Computed values

RPBE gives a Si dangling bond (backed by three Si) near the interface of Al2O3 on Si(001) (0.5 Å into the Si from interface 2, the lower (001) face of Si against Al2O3, total charge 0, reaction: among the atoms of Si-Cl + H2O, a step that breaks Si-Cl, Al-O and O-H and forms Si-O, Al-Cl and O-H) (remark: one path at one site in one model; the products have a lower arrangement; not checked against measurements) an energy of the final state relative to the neutral passivated site alone and H2O in the gas of 0.47 eV.